{"formula": "HfNbP2", "sg": "R3m", "xc": "optPBE-vdW", "atomic volume [Å³/atom]": 17.3}
{"formula": "Pb2Sn2Se3Te", "sg": "Cm", "xc": "r2SCAN meta-GGA", "formation energy per atom [eV/atom]": -0.50}
{"formula": "Pb4SnSTe4", "sg": "R-3m", "xc": "r2SCAN+rVV10", "computed energy gap [eV]": 0.57}
{"formula": "CaCdSi", "sg": "P4/nmm", "xc": "PET-OMAD-S (machine-learned potential)", "frequency of the lowest Γ-point optical mode (negative values denote imaginary frequencies) [cm⁻¹]": 99.34}